Simulation summary

Within DFT (LDA), B2 YZn [Pm-3m, No. 221] is found to have a density of states within about 0.4 eV of the Fermi energy of 0.935 states/eV per atom. Within DFT-PBEsol, a (110)-oriented ZrTaC2 surface [P4/mmm, No. 123] (4.6 Å film) is found to have a density of states within about 0.2 eV of the Fermi energy of 0.323 states/eV per atom.